Simulation summary

When a (10-10)-oriented Y3Ni2AuIn3 surface (P-62m) (thickness t = 13.0 Å) is calculated with AM05 (remark: doubtful: it includes the strain energy of another functional's geometry), the surface energy is 1.54 J/m².

When a germanium-for-silicon substitution in Mn2IrSi (F-43m) (1 of 8 replaced) is calculated with mBEEF (remark: doubtful), the density of states within about 0.4 eV of the Fermi level is 0.499 states/eV per atom, the spin polarisation near the Fermi level is 98.33 %, the net spin moment of the cell is 24 μB and the largest spin moment on one atom is 3.349 μB.

We ran HSE06 on a tin-for-indium substitution (next to 2 P and 2 Sb) in ordered In0.4Ga0.6P0.4Sb0.6 (Cm) (1 of 6 replaced) and found that its calculated widest gap near the Fermi level is 0.407 eV and its calculated gap between filled and empty levels is 0.000 eV.

We ran TM on a (10-10)-oriented NiAuSn6 surface (R-3) (thickness t = 3.7 Å) (remark: doubtful: it includes the strain energy of another functional's geometry) and found that its surface energy is 0.67 J/m².

When BaCa3Sn2Sb4 (C2) is calculated with LDA (remark: doubtful: it includes the strain energy of another functional's geometry), the energy of mixing from Ba2SnSb2 and Ca2SnSb2 in the Immm structure is 22.28 meV/atom.

We ran LDA on Sr substituting for Ca in Ca2Pd3Zn (R-3m) (1 in 8) (remark: doubtful: it includes the strain energy of another functional's geometry) and found that its substitution energy is 0.30 eV.

When neutral manganese on the cobalt site (next to 3 Ga and 5 Mn) in Mn2Co3Ga (P-3m1) (supercell size: 36 atoms) is calculated with PBEsol+DMFT, the largest lasting moment of a d shell in the paramagnet is 3.241 μB and the largest instantaneous moment of a d shell is 3.461 μB.

We ran optPBE-vdW on Ti8Ta (I4/mmm) and found that its density of states within about 0.2 eV of the Fermi level is 1.673 states/eV per atom.

We ran r2SCAN on a neutral oxygen-site vacancy (site 2 of 2) in Ba2RuAlO6 (R-3m) (supercell size: 40 atoms) (remark: not the ground state) and found that its mean outward shift of the defect site's first shell of neighbours is 0.240 Å and its largest shift of a host atom is 0.342 Å.

We ran LDA on ullmannite-type IrBiTe and found that its calculated band gap is 0.41 eV.

When a (100)-oriented Ba2HgAsBi surface (Cmc21) (thickness t = 7.2 Å) is calculated with PBEsol, the mean distance to the nearest neighbour is 2.966 Å, the distance between the film's outermost nuclei is 6.446 Å and the shortest distance between two atoms is 2.546 Å.

We ran HSE06 on Sr substituting for Rb in RbCuF3 (Cmmm) (1 in 6) (remark: doubtful: it relaxed to a cell whose proportions differ from the given one's by over 8%) and found that its density of states within about 0.4 eV of the Fermi level is 0.190 states/eV per atom.